Calculated properties

WO2 [R3m, #160] / rev-vdW-DF2 / elastic stiffness c33: 54.82 GPa / elastic stiffness c44: 12.33 GPa
PbPdO2 [Imma, #74], +1.5% uniaxial strain parallel to [001] / PBEsol (remark: doubtful) / density of states within about 0.2 eV of the Fermi energy: 0.070 states/eV per atom